Simulation summary

amorphous InGaZnO4 of low density (4.75 g/cm³), O atom (bonded to 1 Ga and 2 Zn at 1.82 to 1.96 Å), defect-free, quenched sample 5 / r²SCAN with semicore states (remark: such values missed their lab check; a learned potential made the glass) / ¹⁷O quadrupolar coupling constant C_Q -4.94 MHz
H interstitial in an amorphous Ga-Zn mixed oxide (Ga:Zn = 2:1 by moles of metal), 168-atom cell, configuration 6, Fermi energy at the conduction band edge, ½H$_{2}$ reference / DFT-HSE06 (remark: a learned potential made the glass; the activation energy is too high, to judge by measurements) / E$_{f}$ + E$_{m}$ (lowest formation energy, long-range migration barrier), q = +1 1.16 eV
hydrogen interstitial (H_i) in the vicinity of the monolayer MoS$_{2}$/a-HfO$_{2}$ interface, 4.3 Å deep in the a-HfO$_{2}$ layer measured from interface 1, with bonds to 1 Hf and 1 O when charged +1, and to 2 Hf when charged -1 / HISS (remark: one site in one model; one charge is only metastable; its depth differs with its charge; the same calculation in HSE06 missed its lab check) / trap level E$_{t}$(+1/-1) measured from E$_{V}$ of the MoS$_{2}$ monolayer 2.96 eV
free-standing HfO$_{2}$ slab (parent phase: monoclinic P21/c, orientation: (111), cation layers: 5), after replacement of 2 O with 2 NH per 49 Å² on each of the two surfaces / r²SCAN+rVV10 (remark: not checked against measurements) / mean bond distance from surface N to its 4 nearest-neighbor cations 2.13 Å / average Bader charge of 4-fold coordinated surface N -1.70 e / avg. M–NH$_{2}$ bond length (surface NH$_{2}$, bound to 2 cations) 2.30 Å / average net charge from Bader analysis of surface NH$_{2}$ attached to 2 metal centers -0.64 e / mean bond distance from surface O to its 2 nearest-neighbor cations 2.01 Å / average Bader charge of 2-fold coordinated surface O -1.29 e
gas-phase dissociative ionization e⁻ + TaCl4(dmae) → TaCl4 + dmae⁺ (rearranged) + 2 e⁻, dmae: 2-dimethylaminoethoxo / B2GP-PLYP-D3(BJ)//ωB97X-D3(BJ) (remark: not checked against measurements) / thermodynamic threshold (T = 0 K) 10.04 eV
W(N(CH$_{3}$)$_{2}$) adspecies on (110)-oriented W / r²SCAN+rVV10//rev-vdW-DF2 (remark: the same calculation in rev-vdW-DF2 missed its lab check) / formation energy taking W(s), CH$_{4}$(g), NH$_{3}$(g) and H$_{2}$(g) as the reference states 2.11 eV
aqueous cleavage of the Si-N bond of Si(SiH3)(NH2)2-NHSiH3 (a cluster model of silicon-rich nitride) by acid hydrolysis with H3O⁺, 1 M etchant, 3 more waters treated explicitly, associative channel / ωB97M-V/C-PCM//B3LYP-D4 (remark: this method missed its lab check; probably overstates the barrier, as another protonated group would leave first; ωB97M-V's Si-N barriers are far below those from measured etch rates) / effective activation Gibbs energy at 25 °C (maximum rise above the lowest preceding minimum, reactants and off-path minima included) 66.0 kJ/mol / log₁₀(k$_{TST}$/s⁻¹) per bond (25 °C, [etchant] = 1 M) 1.2
Ni3InN (Pm-3m), r2SCAN structure / HSE06 + Boltzmann transport with a constant mean free path (remark: the same calculation in r2SCAN missed its lab check) / ordinary low-field Hall coefficient R$_{H}$ at 295 K (negative for electrons) 6.67 ×10⁻¹⁰ m³/C
titanium nitride (Fm$\bar{3}$m), free-standing (110) slab, 0.45 nm thick,, 3-atomic-layer film with current flowing along [001] at 300 K / RPBE on rescaled r²SCAN geometries (remark: not checked against measurements) / G$_{ball}$/W (ΔE$_{F}$ = -0.2 eV) 4.28 G₀/nm / G$_{ball}$/W (ΔE$_{F}$ = -0.1 eV) 4.55 G₀/nm / G$_{ball}$/W (ΔE$_{F}$ = +0.1 eV) 4.80 G₀/nm / G$_{ball}$/W (ΔE$_{F}$ = +0.2 eV) 4.66 G₀/nm
a 5-atom Pt cluster on graphene, lowest heaped or upright form / r²SCAN+rVV10 / shortest Pt-Pt bond length in the cluster 2.39 Å / nearest-neighbour distance to surface C 2.18 Å / total Bader charge of the cluster 0.03 e / net Hirshfeld spin moment of the cluster 2.0 μB / binding energy of the cluster to the surface, relative to the free cluster in the same frozen geometry (positive if bound) 2.62 eV
dissociative electron attachment to gas-phase V(SH)$_{3}$ producing V(SH)$_{2}$⁻ and SH / PBE0-D3(BJ)//ωB97X-D3(BJ) (remark: not checked against measurements) / thermodynamic threshold (T = 0 K) 1.19 eV
Rb–Au pair (neutral atoms, isolated), lowest-energy state found, classical scattering from the repulsive branch, as a function of c.m. collision energy / scalar-relativistic CCSD(T) (remark: not checked against measurements) / momentum-transfer cross section at 100 eV 5.18 Å² / momentum-transfer cross section at 300 eV 3.37 Å² / momentum-transfer cross section at 1000 eV 1.94 Å² / momentum-transfer cross section at 3000 eV 1.06 Å²
wurtzite AlN co-doped with Li (16.7% of cation sites) and P (16.7% of cation sites), no applied stress, one SQS realization with cell contents Al$_{32}$Li$_{8}$P$_{8}$N$_{48}$, uniformly poled (one domain) / DFT-HSE06 (remark: the same calculation in r2SCAN+rVV10 missed its lab check) / 33 component of the piezoelectric strain tensor d 8.1 pm/V / 31 component of the piezoelectric strain tensor d -2.4 pm/V / 15 component of the piezoelectric strain tensor d -1.9 pm/V / piezoelectric strain coefficient d33,f of a laterally clamped film, along c 6.42 pm/V
wurtzite GaN (P63mc), As on N's site next to a vacancy of N, charge -1 / DFT-r2SCAN (remark: such values missed their lab check) / N 1s core-electron binding energy shift ΔCEBE referenced to defect-free bulk (initial-state model, mean of 4 atoms at a distance of 2.9 Å from the defect centre) -0.61 eV / N 1s core-electron binding energy shift ΔCEBE referenced to defect-free bulk (initial-state model, mean of 2 atoms at a distance of 3.4 Å from the defect centre) -0.20 eV / initial-state chemical shift of the nitrogen 1s binding energy for one atom 4.1 Å from the centre of the defect, referenced to the perfect lattice -0.73 eV / N 1s core-electron binding energy shift ΔCEBE referenced to defect-free bulk (initial-state model, mean of 2 atoms at a distance of 4.2 Å from the defect centre) -0.53 eV / N 1s core-electron binding energy shift ΔCEBE referenced to defect-free bulk (initial-state model, mean of 2 atoms at a distance of 4.4 Å from the defect centre) -0.27 eV
zinc-blende Si$_{0.5}$Ge$_{0.5}$, C$_{\mathrm{Si}}$, an ordered alloy, charge 0, atom: Ge with 1 C at 2.10 Å and 3 Si at 2.44 to 2.45 Å, 2.1 Å from the defect / PBEsol ΔSCF on r²SCAN geometries (remark: such values missed their lab check; metastable, as the same atoms form a lower defect; one k-point can split like atoms by about 0.3 eV) / Ge 2p BE shift vs. pristine crystal 0.31 eV
Ba-substituted polar orthorhombic ZrO$_{2}$ with Ba on 3.12% of cation sites and 1.56% of the O sites vacant to compensate it, film orientation (001), biaxial strain +1%, alloy model: one Zr$_{31}$BaO$_{63}$ SQS, domain state: single, tensor axes: 1 = long axis, 3 = P direction from the fluorite reference / r²SCAN+rVV10 / electronic (clamped-ion) part of the piezoelectric coefficient e33 0.59 C/m2 / internal-strain part of the piezoelectric stress constant e33 -2.49 C/m2 / elastic stiffness coefficient C33, clamped-ion contribution 400 GPa
bare α-Al$_{2}$O$_{3}$(0001) slab, ordered monolayer of the carboxylic acid C12H24O2 (R-COOH → RCOO* + H*, R = undecyl, H* on a surface anion) / optB88-vdW on rev-vdW-DF2 geometries (remark: this kind of calculation missed its lab check) / grafting density σ with minimum energy per molecule (σ = 2.56, 3.41 or 5.11) 3.41 molecules/nm²
the gas-phase reaction Hf(NHiPr)(NMe2)3 → Hf(NH2)(NMe2)3 + propene / CCSD(T)//PBE0-D3(BJ) (remark: not checked against measurements) / ΔH(298 K) of reaction 68.8 kJ/mol
CH3CH(CH3)NH2 adsorbed on Al-terminated θ-CuAl2(001) / optB88-vdW//rev-vdW-DF2 (remark: the same calculation in rev-vdW-DF2 missed its lab check) / binding energy to the surface (negative if bound) -1.22 eV / formation energy taking CH$_{4}$(g), NH$_{3}$(g) and H$_{2}$(g) as reference states 0.86 eV
ZrCp2Me2 adsorbed on α-cristobalite SiO2(101) with 4.9 single silanols per nm², non-dissociative adsorption, θ = 0.61 nm⁻² / rev-vdW-DF2//r²SCAN+rVV10 (remark: the same calculation in r2SCAN+rVV10 missed its lab check) / ΔE$_{ads}$ (negative means binding) -0.74 eV
amorphous 1:2:1 indium-gallium-zinc oxide, Zn atom (bonded to 4 O at 1.91 to 2.10 Å), defect-free quenched configuration #2 / r²SCAN with semicore states (remark: such values missed their lab check; a learned potential made the glass) / electric quadrupole interaction constant C_Q(⁶⁷Zn) 21.1 MHz
silicon, N$_{\mathrm{i}}$-Sn$_{\mathrm{Si}}$, in the q = +1 charge state / DFT-r2SCAN (remark: such values missed their lab check; one k-point can split like atoms by about 0.3 eV; the frozen core may make Si's shifts 10 to 20% too large) / initial-state chemical shift of the silicon 2p binding energy for one atom 1.3 Å from the centre of the defect, referenced to the perfect lattice 1.14 eV / initial-state chemical shift of the silicon 2p binding energy for one atom 1.7 Å from the centre of the defect, referenced to the perfect lattice 1.23 eV / Si 2p core-electron binding energy shift ΔCEBE referenced to defect-free bulk (initial-state model, mean of 2 atoms at a distance of 3.1 Å from the defect centre) 0.26 eV / Si 2p core-electron binding energy shift ΔCEBE referenced to defect-free bulk (initial-state model, mean of 2 atoms at a distance of 3.3 Å from the defect centre) 0.29 eV / Si 2p core-electron binding energy shift ΔCEBE referenced to defect-free bulk (initial-state model, mean of 2 atoms at a distance of 3.6 Å from the defect centre) 0.20 eV / initial-state chemical shift of the silicon 2p binding energy for one atom 3.7 Å from the centre of the defect, referenced to the perfect lattice 0.79 eV
gaseous Ru(CO)3(N2), name: tricarbonyl(dinitrogen)ruthenium / CCSD(T)//ωB97X-D3(BJ) (remark: not checked against measurements) / vertical ionization energy 8.12 eV / ionization energy (adiabatic) 7.37 eV / E(neutral) − E(anion) with both at the neutral equilibrium geometry 1.01 eV / adiabatic electron affinity EA_ad 1.44 eV / anion VDE 1.92 eV
gas-phase reaction Al(hfac)(CH3)2 → Al(CF2C(O)CHC(CF3)O)(CH3) + CH3F, hfac: hexafluoroacetylacetonate / RPBE//PBE0-D3(BJ) (remark: not checked against measurements) / enthalpy change for the reaction at 298 K 113.7 kJ/mol
amorphous In-Ga-Zn oxide (In:Ga:Zn = 1:1:2), Zn atom (bonded to 4 O; 3.39 Å from the defect) at interstitial H (charge -1; as H on metal; nearest metals Zn at 1.7 Å, In at 2.0 Å, Zn at 2.5 Å, Ga at 3.1 Å and Zn at 3.1 Å) / LAK on r²SCAN geometries (remark: such values missed their lab check; a learned potential made the glass; usually not the lowest form at this charge) / electric quadrupole interaction constant C_Q(⁶⁷Zn) 30.3 MHz
CH$_{3}$CH$_{2}$CH$_{2}$/HfN(100) with mixed Hf/N termination / optB88-vdW//rev-vdW-DF2 (remark: the same calculation in rev-vdW-DF2 missed its lab check; the program warned about an electronic state) / formation energy relative to CH$_{4}$(g) and H$_{2}$(g) 1.03 eV
layered hexagonal (held flat) Ga0.75Sc0.25N with compensating vacancies on 4.17% of the cation sites and compensating vacancies on 4.17% of the N sites, cell and ions relaxed to zero stress, single Ga$_{34}$Sc$_{12}$N$_{46}$ SQS cell / HSE06 on r²SCAN+rVV10 geometries (remark: not checked against measurements) / valence band offset relative to the wurtzite phase (anion-aligned) 0.34 eV / ΔE$_{c}$ relative to wurtzite (anion-aligned) -0.61 eV
β-Si$_{3}$N$_{4}$(0001) with 6.0 F and 6.0 NH per nm² and adsorbed C$_{2}$H$_{4}$, non-dissociative adsorption, θ = 0.67 nm⁻² / HSE06-D3//r²SCAN+rVV10 (remark: not checked against measurements) / ΔE$_{ads}$ (negative means binding) -0.29 eV
the gas-phase dissociative electron attachment e⁻ + GeBr4 → GeBr3⁻ + Br / ωB97M-V//ωB97X-D3(BJ) (remark: not checked against measurements) / thermodynamic threshold (T = 0 K) -0.89 eV
bixbyite In2O3 (Ia-3), Ni on In's site, on the In site with 6 O neighbours at a mean 2.18 Å, net spin 0 μB at charge +1 and 1 μB at charge 0 / DFT-r2SCAN (remark: the host also self-traps holes; such energies were too low in their lab check) / E$_{em}$ for hole capture at q = 0 (vertical, if radiative) 0.10 eV
gaseous Sb(NMe2)3, name: tris(dimethylamido)antimony / ωB97X-D3(BJ) / zero-point vibrational energy (ZPVE) 6.729 eV
O vacancy near the amorphous SiO$_{2}$/amorphous InGaZnO$_{4}$ interface (model 2), distance to interface 2 = 2.1 Å, in a-InGaZnO$_{4}$, nearest neighbors 1 × Ga, 2 × In, 1 × Zn / DFT-HSE06 (remark: one site in one model) / net spin polarization N↑ − N↓ in charge state +2 0.00 μB / minimum Ga-Zn distance across the vacancy (q = +2) 3.09 Å